When Cs$_3$TeO$_4$F [P$\bar{4}$3m] is calculated with WC (remark: doubtful: it includes the strain energy of another functional's geometry), the formation energy is -1.72 eV/atom.